{"compound": "Ti₅CuSb₂", "space_group": "C2/c", "system": "Zn_{Cu} defect, site fraction 1/4", "method": "HSE06 hybrid DFT", "near-Fermi-level density of states (DOS, window half-width ≈ 0.4 eV) [states/eV per atom]": 0.629}
{"compound": "CaPt₂Ga₂", "space_group": "P4/nmm", "system": "Pt_{Ca}⁰ defect, supercell size: 30 atoms", "method": "r2SCAN+SOC", "near-Fermi-level density of states (DOS, window half-width ≈ 0.4 eV) [states/eV per atom]": 0.377}
{"compound": "Ti₃Te₂Se₂", "space_group": "Pm", "system": "Br_{Se} defect (site 2 of 4), x_Br = 25%", "method": "DFT-LDA", "near-Fermi-level density of states (DOS, window half-width ≈ 0.4 eV) [states/eV per atom]": 0.739}
{"compound": "Hf₂Pd₂Cu₂InGa", "space_group": "P-4m2", "system": "In_{Ga}⁰ defect, supercell size: 32 atoms", "method": "DFT (PBEsol)", "near-Fermi-level density of states (DOS, window half-width ≈ 0.4 eV) [states/eV per atom]": 0.380}
{"compound": "NbW₆Mo", "space_group": "P4/mmm", "method": "r2SCAN+SOC", "near-Fermi-level density of states (DOS, window half-width ≈ 0.4 eV) [states/eV per atom]": 0.380}
{"compound": "MgLa₂Ge₂", "space_group": "P4/mbm", "system": "V_{Mg}⁰ defect, supercell size: 30 atoms", "method": "r2SCAN meta-GGA", "near-Fermi-level density of states (DOS, window half-width ≈ 0.4 eV) [states/eV per atom]": 0.421}
{"compound": "AlB2-type MgB₂", "system": "Ta_{Mg} defect, site fraction 1/18", "method": "HSE06 hybrid DFT", "near-Fermi-level density of states (DOS, window half-width ≈ 0.4 eV) [states/eV per atom]": 0.170}
{"compound": "V6WMo", "space_group": "Amm2", "system": "Mn substituting for Mo, 1 in 4", "method": "DFT (PBEsol)", "near-Fermi-level density of states (DOS, window half-width ≈ 0.4 eV) [states/eV per atom]": 1.219}